{"compound": "PbSnS2", "space_group": "R-3m", "system": "(10-10) surface, 5.9 Å film", "method": "HSE06@PBE", "electron affinity [eV]": 3.81}